r²SCAN+rVV10 gives bcc Nb (111) with a delafossite PtCoO₂ (0001) overlayer, lattice match 4 an interfacial work of separation of 6.04 J/m², a d_min (film–substrate) of 2.56 Å and a Φ(PtCoO₂) − Φ(Nb) of 1.81 eV. r²SCAN+rVV10 with HSE06 band edges gives a trigonal MgCl₂ (0001)/orthorhombic Y₃TaO₇ (110) junction a VBO (MgCl₂ − Y₃TaO₇) of -0.591 eV and a CBO (MgCl₂ − Y₃TaO₇) of 1.34 eV.